Computed values

According to r²SCAN+rVV10, tetragonal La2GaBi4 (space group P-4m2) has a λ at the reflectance dip of 500 nm and a minimum reflectance of the dip of 49 %.
At the DFT (r2SCAN) level, tetragonal TiSb2 (space group I4/mcm) shows a λ at the reflectance dip of 510 nm and a minimum reflectance of the dip of 52 %.
According to DFT (r2SCAN), hcp Ir has a λ at the reflectance dip of 600 nm and a minimum reflectance of the dip of 63 %.
At the DFT (r2SCAN) level, tetragonal Ca2Ni4Sb3As (space group P-4m2) shows a λ at the reflectance dip of 420 nm and a minimum reflectance of the dip of 33 %.
According to DFT (r2SCAN), monoclinic Y6SbP2Se3 (space group C2/m) has a λ at the reflectance dip of 670 nm and a minimum reflectance of the dip of 15 %.
According to DFT (r2SCAN), MgPd4Al3 (space group P4/mmm) has a λ at the reflectance dip of 450 nm and a minimum reflectance of the dip of 20 %.
At the DFT (r2SCAN) level, cubic Ir2Zn11 (space group I-43m) shows a λ at the reflectance dip of 520 nm and a minimum reflectance of the dip of 49 %.
According to DFT (r2SCAN), orthorhombic YAgZn3 (space group Cmcm) has a λ at the reflectance dip of 430 nm and a minimum reflectance of the dip of 38 %.
According to DFT (r2SCAN), YMg2Al (space group P4/mmm) has a λ at the reflectance dip of 400 nm and a minimum reflectance of the dip of 47 %.
At the DFT (r2SCAN) level, orthorhombic BaIn4Ga2 (space group Cmmm) shows a λ at the reflectance dip of 410 nm and a minimum reflectance of the dip of 69 %.
At the DFT (r2SCAN) level, monoclinic La4IrPtAg2 (space group P2/m) shows a λ at the reflectance dip of 480 nm and a minimum reflectance of the dip of 35 %.
According to DFT (r2SCAN), orthorhombic Ca4Cu3Ag (space group Pmm2) has a λ at the reflectance dip of 660 nm and a minimum reflectance of the dip of 64 %.
According to DFT (r2SCAN), rhombohedral Zr3C (space group R-3m) has a λ at the reflectance dip of 600 nm and a minimum reflectance of the dip of 36 %.
According to DFT (r2SCAN), hexagonal Y4C2TeS (space group P-6m2) has a λ at the reflectance dip of 410 nm and a minimum reflectance of the dip of 22 %.
At the r²SCAN+rVV10 level, BaAg2GaTe4 (space group I-42m) shows a λ at the reflectance dip of 420 nm and a minimum reflectance of the dip of 30 %.
According to DFT (r2SCAN), tetragonal CaRh2B2 (space group I4/mmm) has a λ at the reflectance dip of 460 nm and a minimum reflectance of the dip of 32 %.